Q: What does r²SCAN+rVV10 give for MAB phase AlB$_{2}$Mo$_{2}$(041)?
A: The surface energy σ is 2.79 J/m².

Q: What does DFT-PBE give for the (0001) surface of CsTh2Pa2As5 (space group R-3m) (another cut)?
A: The surface energy σ is 0.63 J/m².

Q: What does DFT (r2SCAN) give for GeIr$_{3}$La$_{2}$(0001) (space group R$\bar{3}$m, rhombohedral) (another termination)?
A: The surface energy σ is 1.16 J/m².

Q: What does DFT (r2SCAN) give for the (101) surface of BaBe4Si3 (space group P4/mmm)?
A: The surface energy σ is 0.55 J/m².

Task: estimate the DFT (r2SCAN) result for the (110) surface of YPt (space group Pm-3m).
Answer: surface energy σ 1.10 J/m²

Q: What does DFT (r2SCAN) give for IrPt$_{5}$Sn$_{2}$(001) (space group I4mm, tetragonal)?
A: The surface energy σ is 1.32 J/m².

Q: What does r²SCAN+rVV10 give for AuKS(010) (space group Cmcm, orthorhombic)?
A: The surface energy σ is 0.38 J/m².

Q: What does DFT (r2SCAN) give for the (10-14) surface of 3R-CaSi2 (space group R-3m)?
A: The surface energy σ is 0.93 J/m².

Q: What does r²SCAN+rVV10 give for the (111) surface of Sr2O(O2) (space group P4/mmm) (remark: perhaps lowered by a distortion)?
A: The surface energy σ is 0.74 J/m².

Task: estimate the r²SCAN+rVV10 result for the (0001) surface of LiRaPt2Al2 (space group P63/mmc).
Answer: surface energy σ 0.88 J/m²

Q: What does r²SCAN+rVV10 give for the (100) surface of B2 ZrRu (space group Pm-3m)?
A: The surface energy σ is 2.75 J/m².

Task: estimate the DFT (r2SCAN) result for AlLa$_{3}$Mg$_{3}$Ni$_{2}$(10$\bar{1}$1) (space group P$\bar{6}$2m, hexagonal) (nonmagnetic calculation).
Answer: surface energy σ 0.88 J/m²

Q: What does DFT-PBE give for GeLi$_{2}$Sr(010) (space group Pmmn, orthorhombic)?
A: The surface energy σ is 0.62 J/m².

Task: estimate the DFT (r2SCAN) result for the (212) surface of OsPtSi (space group Pnma).
Answer: surface energy σ 2.15 J/m²

Q: What does r²SCAN+rVV10 give for δ-H$_{2}$Ti(111)?
A: The surface energy σ is 1.57 J/m².

Q: What does r²SCAN+rVV10 give for CaI$_{3}$K(001) (space group Cmcm, orthorhombic)?
A: The surface energy σ is 0.27 J/m².